1. rearranged NH2/NH-terminated amorphous Si3N4 after replacement of 2.6 NH2/nm² with Cl, reaction NH2(surface) + 1/2 Cl2(g) → Cl(surface) + 1/2 N2(g) + H2(g), surface area of 1.16 nm² per cell: RPBE//r²SCAN+rVV10 (remark: not checked against measurements; its edge-sharing tetrahedra may be unusually reactive; one patch of a glass that a learned potential made) integral reaction energy at this coverage, averaged from zero coverage -0.55 eV
2. α-quartz SiO2(0001) with 9.7 geminal silanols per nm², after adsorbing 0.7 HCl per nm², reaction HCl(g) → HCl(surface, split or whole), 1.44 nm² cell: RPA@PBEsol//r²SCAN+rVV10 (remark: not checked against measurements) integral reaction energy at this coverage, averaged from zero coverage -0.12 eV
3. AlN (10-10) surface, bare before adsorption, with 8.6 × 10¹⁴ H atoms/cm² adsorbed, reaction H(g) → H(surface), surface area of 0.93 nm² per cell: rev-vdW-DF2//r²SCAN+rVV10 (remark: not checked against measurements) integral reaction energy at this coverage, averaged from zero coverage -3.25 eV
4. rearranged form of bare β-Ga2O3(010), after replacing 0.7 O per nm² by S, reaction O(surface) + 1/2 S2(g) → S(surface) + 1/2 O2(g), surface area of 1.37 nm² per cell: RPBE//r²SCAN+rVV10 (remark: not checked against measurements) integral reaction energy at this coverage, averaged from zero coverage 0.35 eV
5. hydroxylated anatase TiO2(001), with 4.7 terminal OH per nm², after replacing 1.6 OH per nm² by Cl, reaction OH(surface) + HCl(g) → Cl(surface) + H2O(g), surface area of 1.28 nm² per cell: HSE06//r²SCAN+rVV10 (remark: not checked against measurements) integral reaction energy at this coverage, averaged from zero coverage -0.05 eV, mean differential reaction energy over the coverage step from 0.8 per nm² to this coverage -0.02 eV
6. rearranged form of bare C54-TiSi2(001), after adsorbing 3.8 Cl per nm², reaction 1/2 Cl2(g) → Cl(surface), 1.57 nm² cell: rev-vdW-DF2//r²SCAN+rVV10 (remark: not checked against measurements; a rebuilt layer, which a real surface needn't reach) integral reaction energy at this coverage, averaged from zero coverage -2.68 eV, mean differential reaction energy over the coverage step from 0.6 per nm² to this coverage -2.69 eV
7. monolayer MoS2, after adsorbing 5.7 F per nm², reaction 1/2 F2(g) → F(surface), 1.40 nm² cell: RPBE//r²SCAN+rVV10 (remark: not checked against measurements; a rebuilt layer, which a real surface needn't reach; its electronic state is in doubt) integral reaction energy at this coverage, averaged from zero coverage -1.66 eV, mean differential reaction energy over the coverage step from 2.9 per nm² to this coverage -2.15 eV
8. initially bare Al(111), after adsorbing 10.9 I per nm², reaction I(g) → I(surface), 0.83 nm² cell: rev-vdW-DF2//r²SCAN+rVV10 (remark: r2SCAN+rVV10 missed its lab check; a rebuilt layer, which a real surface needn't reach) integral reaction energy at this coverage, averaged from zero coverage -2.30 eV